According to r2SCAN, an O atom (bonded to 1 Ga and 3 Zn at 1.90 to 2.16 Å) in InGaZnO4 (amorphous, quench rate = 270 K/ps) (melt-quench model no. 1, without defects) (remark: such values missed their lab check; a learned potential made the glass) has a nuclear quadrupole coupling constant C_Q of ¹⁷O of -4.43 MHz and a η_Q of 0.52.